Calculated properties

crystal	system	functional	remark	quadrupole coupling C_Q of ⁶⁷Zn [MHz]
amorphous Ga-Zn oxide (Ga:Zn = 1:2)	Zn atom (bonded to 4 O; 3.84 Å from the defect) at an O vacancy holding two H (charge 0; as two H on metals; the missing O was bonded to 1 Ga and 3 Zn; nearest metals Ga at 1.7 Å, Zn at 2.2 Å, Zn at 2.4 Å, Zn at 2.5 Å and Zn at 3.3 Å)	HSE06 on r²SCAN geometries	such values missed their lab check; a learned potential made the glass; includes a lasting rearrangement of the glass	22.7
amorphous Ga-Zn mixed oxide with a molar Ga-to-Zn ratio of 1:5	Zn atom (bonded to 4 O at 1.95 to 1.99 Å) (the higher in coupling of 2 such), quenched, defect-free, sample ID 7	r²SCAN with semicore states	such values missed their lab check; a learned potential made the glass	14.9